First-principles data

formula; case; theory; remark; Bader charge on C in the ground state [e]; Bader charge of C with the core hole (hole charge included) [e]; gain in QTAIM electron population of the adsorbate due to the core hole (exaggerates the charge transfer); range of initial-state C 1s core-level shifts among like atoms (max − min) [eV]
OH-terminated α-cristobalite SiO2(101) bearing 4.9 single Si–OH groups per square nanometer; "C atom (in C10H10ClHf; bonded to H, 2 C and Hf; one of 10 alike) of the adsorbed product of the step O-H* + HfCp2Cl2 → O-Hf(C5H5)2Cl* + HCl, coverage 0.61 per nm²"; r²SCAN on r²SCAN+rVV10 geometries; the product may have lower forms; -0.22; -1.29; 0.10; 0.36